- double perovskite Sr2IrCuO6(100) surface, 5.3 Å film: r2SCAN meta-GGA (remark: not the ground state) conduction band minimum below the vacuum level 4.88 eV
- As2 B1 Ga1(11-20) surface in P3m1, trigonal, 3.7 Å film: HSE06 hybrid DFT conduction band minimum below the vacuum level 3.95 eV
- Cl4 H1 Na5(100) surface in I4/mmm, tetragonal, 3.9 Å film: WC conduction band minimum below the vacuum level 1.24 eV
- F2 O3 Te2 in P-1, triclinic, nanosheet, 2 layers: rVV10 conduction band minimum below the vacuum level 4.32 eV